| Crystal | Space group | System | Theory | Remark | Substitution energy [eV] |
|---|---|---|---|---|---|
| N2Ti4Zr | R-3m | Fe replacing Ti (site 2 of 2), on 1 of 16 sublattice sites | r²SCAN | - | 1.97 |
| FH2K3 | Immm | O replacing F, on 1 of 5 sublattice sites | r²SCAN | - | 4.14 |
| potassium tetrafluorobromate | I4/mcm | Cs replacing K, on 1 of 4 sublattice sites | PBEsol | - | 0.06 |
| In3S4 | I4_1/amd | Pb replacing In (6-fold site), on 1 of 12 sublattice sites | HSE06 | - | -0.24 |
| Pd9Sc2Te | P4/mmm | P replacing Te, on 1 of 4 sublattice sites | r²SCAN | doubtful | -0.57 |
| GaPd4Sn3Y2 | C222 | Pt replacing Pd (site 2 of 3), on 1 of 12 sublattice sites | rev-vdW-DF2 | doubtful: it includes the strain energy of another functional's geometry | -0.09 |
| MnPd5S | P4/mmm | V substituting for Mn, 1 in 4 | optPBE-vdW | doubtful: it includes the strain energy of another functional's geometry | 0.20 |
| CaCuLaPd | F-43m | Lu replacing La, on 1 of 8 sublattice sites | BLYP | doubtful: it includes the strain energy of another functional's geometry | 0.12 |
| AlBa2Mg3 | R-3m | Sn replacing Al, on 1 of 4 sublattice sites | SG4 | - | -1.33 |
| Ge2Ni2Pd4Si | Amm2 | Au replacing Pd (site 1 of 3), on 1 of 16 sublattice sites | PBEsol | - | 0.93 |
| Mg2Hg3Zn2Te7 | P1 | Ga substituting for Zn (site 1 of 2), 1 in 4 | PBEsol | - | 0.76 |
| GaLa2Ni2 | P4/mbm | Fe replacing Ni, on 1 of 12 sublattice sites | HSE06 | - | 2.90 |